DFT results

formula; method; shortest bond from adsorbate Ti to surface N [Å]; shortest bond from adsorbate Ti to surface Ti [Å]; shortest bond from adsorbate Br to surface Ti [Å]; shortest bond from adsorbate N to surface Ti [Å]; longest Ti-Br bond length within the adsorbate [Å]; Ti-N bond length within the adsorbate [Å]
TiNBr3 on N/Ti-terminated TiN(100); rev-vdW-DF2; 2.00; 2.77; 2.65; 1.83; 2.74; 1.76